KAg2MoCl8 (space group P-1) was studied in r2SCAN+U+rVV10, where its N(EF) equals 0.11 per eV per atom.
orthorhombic Zr5In2Ge2 (space group Cmce, no. 64) was studied in r²SCAN, where its L* (CIELAB colour) equals 75, its a* value equals 0.00, its b* value equals 2 and its chroma in the CIE L*a*b* colour space equals 2.
Within r2SCAN+rVV10, orthorhombic Ca3Bi2O (space group Cmcm, no. 63) is found to have a density of states at the Fermi level with spin-orbit coupling of 0.15 per eV per atom.
rhombohedral BaMg2Ni9 (space group R-3m, no. 166) was studied in r²SCAN, where its heat of formation equals 0.01 eV/atom.
Sr2SiS4 (space group Ama2) was studied in r2SCAN+SOC, where its spin splitting ΔEVB equals 0.00 meV and its spin splitting ΔCB equals 0.00 meV.
rhombohedral AgReCl6 (space group R-3, no. 148) was studied in r²SCAN, where its heat of formation equals -0.77 eV/atom.
Within r²SCAN, hexagonal SrYZn4 (space group P6/mmm, no. 191) is found to have a N(EF) of 0.52 per eV per atom.
CaY4S7 (space group Cm) was studied in r²SCAN, where its elastic constant C11 equals 121 GPa, its elastic constant C12 equals 43.0 GPa, its elastic constant C13 equals 54.1 GPa, its elastic constant C22 equals 157 GPa, its elastic constant C23 equals 41.1 GPa and its elastic constant C33 equals 119 GPa.
monoclinic Na2Pb3CeSe6 (space group C2/m, no. 12) was studied in r2SCAN+rVV10, where its density-of-states mass of conduction electrons equals 33 m₀, its effective density of states in the conduction band at room temperature equals 4.7e+21 cm⁻³, its spacing of the two lowest CBs equals 0.10 eV, its hole effective mass equals 0.78 m₀, its density of states effective mass of holes equals 0.86 m₀ and its NV (300 K) equals 2e+19 cm⁻³.
hexagonal Sc3PdAl3Si2 (space group P-62m, no. 189) was studied in r²SCAN, where its Drude plasma frequency equals 3.09 eV, its Fermi-surface rms average of vF equals 3.92 ×10⁵ m/s, its product of resistivity and mean free path equals 21.6 ×10⁻¹⁶ Ω m², its minimum plasma energy ħω_p equals 2.61 eV, its maximum plasma frequency equals 3.31 eV and its ρ × λ (best axis) equals 19.3 ×10⁻¹⁶ Ω m².
Within r2SCAN+rVV10, orthorhombic Ba2InAsTe5 (space group Cmc21, no. 36) is found to have a first-neighbor distance r(As–Te) of 2.65 angstrom, a first-neighbor distance r(In–Te) of 2.76 angstrom and a first-neighbor distance r(Ba–Te) of 3.44 angstrom.
Within r2SCAN+rVV10 shifted to the HSE06 gap, triclinic C18H26CuN4O4 (space group P-1, no. 2) is found to have a refractive index at 30° from [001] at a wavelength of 589 nm of 1.57, a n (λ = 589 nm, E at 32° to b) of 1.74 and a RI at 589 nm (vibration direction 37° from a) of 1.85.